{"compound": "bixbyite indium(III) oxide", "space_group": "Ia-3", "system": "(F_O–Zn_In) defect complex, charge +1, spin 1/2, on the In site with 6 O at a mean 2.19 Å, about C1 symmetry, nucleus: In with 6 O at 2.12 to 2.38 Å, 2.38 Å from the atom with the most spin", "method": "PBEsol on HSE06 geometries", "remark": "the isotropic part lacks core polarization", "Fermi contact hyperfine parameter a of ¹¹⁵In [MHz]": -87.7, "¹¹⁵In dipolar hyperfine coupling T (A∥ = A_iso + 2T) [MHz]": 1.51}
{"compound": "baddeleyite-type hafnia", "system": "(In_Hf–H_i) defect complex, charge +1, spin 1/2, about C1 symmetry, nucleus: In with 6 O at 2.07 to 2.33 Å, part of the defect, 2.51 Å from the atom with the most spin", "method": "PBEsol on HSE06 geometries", "remark": "the isotropic part lacks core polarization", "Fermi contact hyperfine parameter a of ¹¹⁵In [MHz]": -71.5, "¹¹⁵In dipolar hyperfine coupling T (A∥ = A_iso + 2T) [MHz]": 2.38}
{"compound": "germanium-I", "system": "(In_Ge–N_Ge) defect complex, at the measured lattice, charge -1, spin 1/2, about C3v symmetry, nucleus: In with 1 N at 2.32 Å and 3 Ge at 2.60 Å, part of the defect, 3.46 Å from the atom with the most spin", "method": "HSE06", "remark": "the cell is far too small for this state; sensitive to the k-mesh; rough, as it's sensitive to the k-mesh; the isotropic part lacks core polarization", "Fermi contact hyperfine parameter a of ¹¹⁵In [MHz]": -21.7, "¹¹⁵In dipolar hyperfine coupling T (A∥ = A_iso + 2T) [MHz]": 8.38}
{"compound": "monoclinic IGZO", "space_group": "P2/m", "system": "W_In, Ga and Zn ordered in rows, charge +2, spin 1/2, on the In site with 6 O at a mean 2.19 Å, about Ci symmetry, nucleus: In with 6 O at 2.13 to 2.29 Å, 3.35 Å from the atom with the most spin, mean of 2 alike", "method": "r2SCAN on HSE06 geometries", "remark": "sensitive to the k-mesh; the isotropic part lacks core polarization", "Fermi contact hyperfine parameter a of ¹¹⁵In [MHz]": 473, "¹¹⁵In dipolar hyperfine coupling T (A∥ = A_iso + 2T) [MHz]": 5.06}
{"compound": "zinc-blende indium(III) phosphide", "system": "(N_P–V_In) defect complex, charge -2, spin 1/2, about Cs symmetry, nucleus: In with 4 P at 2.55 to 2.58 Å, 2.56 Å from the atom with the most spin, mean of 2 alike", "method": "PBEsol on HSE06 geometries", "remark": "the isotropic part lacks core polarization", "Fermi contact hyperfine parameter a of ¹¹⁵In [MHz]": -61.5, "¹¹⁵In dipolar hyperfine coupling T (A∥ = A_iso + 2T) [MHz]": -1.41}